a single Cu adatom on Pd_1ML/Cu(111) (pseudomorphic) was studied in RPBE (remark: not checked against measurements; the adatom is metastable, as it's lower once it enters or rearranges the surface; the adatom is partly embedded, or the surface buckles under it; the added element's arrangement is assumed), where its adatom migration barrier for hopping in the most favourable direction equals 0.047 eV.